Simulation summary

DFT-HSE06 gives interstitial O near the interface of SiO2 on GaN(1-100) (5.4 Å into the GaN from interface 1, bonded to 4 Ga at charge +2, bonded to 1 Ga + 1 N at charge 0, Fermi level at the VBM of GaN, against O2 molecules) (remark: one site in one model; not checked against measurements) a defect formation energy E$_{f}$ for q = 0 of 1.57 eV.
DFT-HSE06 predicts that V_O defect in the interface region of a-La$_{2}$O$_{3}$ on a-HfO$_{2}$ (interface 1, depth 3.2 Å into a-HfO$_{2}$, first shell of 4 Hf, Fermi energy at the a-La$_{2}$O$_{3}$ VBM, molecular O$_{2}$ as reference) (remark: one site in one model; not checked against measurements) has a defect formation energy E$_{f}$ for q = +1 of 2.69 eV and a defect formation energy E$_{f}$ for q = 0 of 6.04 eV.
r²SCAN+rVV10//rev-vdW-DF2 predicts that Ni(cyclo[CCHCHCHCH])Cp adsorbed on Al-terminated Ni2Al3(10-11) (remark: the same calculation in rev-vdW-DF2 missed its lab check) has a formation energy relative to Ni(s), CH$_{4}$(g) and H$_{2}$(g) of 10.46 eV.
RPBE//rev-vdW-DF2 gives the H adatom on Cp-covered Ir(211) (1.6 Cp nm⁻²) (lateral cell area: 1.82 nm²) (remark: the same calculation in rev-vdW-DF2 missed its lab check on clean surfaces) a formation energy with H$_{2}$(g) as the reference state of -0.63 eV.
HISS predicts that interstitial O in amorphous In-Ga-Zn oxide (In:Ga:Zn = 4:1:1) (at a site where it rests at charge 0 as a peroxide ion, with O bonded to Ga at 2.00 Å, In at 2.26 Å, Zn at 2.30 Å, and O bonded to Zn at 1.99 Å, Ga at 2.03 Å, In at 2.28 Å, Fermi level at the conduction band minimum, against ½O2) (remark: a learned potential made the glass; not checked against measurements, and a related check on crystals missed; a single hole may be bound too weakly; one site in one model; includes a lasting rearrangement of the glass) has an E^f (q = -1) of -0.63 eV.
DFT-HSE06 gives interstitial hydrogen near the interface between Al$_{2}$O$_{3}$ and Si(001) (1.0 Å into the amorphous Al2O3 from interface 2, the lower (001) face of Si against Al2O3, bonded to 1 O at charge +1, bonded to 1 Si at charge -1, Fermi level at the VBM of Si, against H2 molecules) (remark: one site in one model; not checked against measurements) a defect formation energy E$_{f}$ for q = +1 of -0.59 eV.
optB88-vdW//rev-vdW-DF2 gives Ta((CH3)3CN) adsorbed on Al-terminated Al3Ta(110) precovered with 17.2 Al per nm² (lateral cell area: 1.4 nm²) (remark: the same calculation in rev-vdW-DF2 missed its lab check on clean surfaces; the surface itself rearranges; the layer rearranges into a higher form than its reference, and a lower one may exist; an adsorbed state may be short-lived) a formation energy ΔE$_{f}$ with respect to solid tantalum and gaseous CH$_{4}$, NH$_{3}$ and H$_{2}$ of 2.59 eV and a ΔE$_{ads}$ relative to the clean surface (positive = weaker adsorption) of -0.24 eV.
DFT-r2SCAN predicts that interstitial H near the HfO$_{2}$/GaAs(110) interface (0.2 Å into the GaAs from interface 2, the lower (110) face of GaAs against HfO2, bonded to 1 O at charge +1, bonded to 2 Hf at charge -1, Fermi level at the VBM of GaAs, against H2 molecules) (remark: one site in one model; its depth differs with its charge; not checked against measurements) has a defect formation energy E$_{f}$ for q = -1 of 1.03 eV.
rev-vdW-DF2 predicts that SiH2Cl adsorbed on Si-terminated tetragonal MoSi2(112) precovered with 3.6 (Cp) per nm² (1.65 nm² cell) (remark: this method missed its lab check on clean surfaces; the search may have missed a lower arrangement of the layer) has an E$_{f}$ [SiH$_{4}$(g)/HCl(g)/H$_{2}$(g) reference] of -0.81 eV.
r²SCAN+rVV10//rev-vdW-DF2 predicts that cyclo[C(CH)CCHCHCH] on ZrSi$_{2}$(021), Si-terminated, axes c < a < b (remark: the same calculation in rev-vdW-DF2 missed its lab check) has a ΔE$_{form}$ (ref. CH$_{4}$(g) and H$_{2}$(g)) of 6.75 eV.
rev-vdW-DF2 gives Al(N(CH$_{3}$)$_{2}$)Cl on the Al-terminated NiAl(100) surface (remark: this method missed its lab check) an E$_{form}$ (ref. Al(s), CH$_{4}$(g), NH$_{3}$(g), HCl(g), H$_{2}$(g)) of -1.73 eV.
DFT-r2SCAN predicts that a Si vacancy near the interface of HfO2 on Si(001) (1.6 Å into the Si from interface 2, the lower (001) face of Si against HfO2, at a site bonded to 4 Si, Fermi level at the VBM of Si, against Si) (remark: one site in one model; the defect moves or rebonds away from this site; includes a wider rearrangement of the stack; not converged with the cell's size; not checked against measurements) has a defect formation energy E$_{f}$ for q = +2 of 1.69 eV and a defect formation energy E$_{f}$ for q = +1 of 1.81 eV.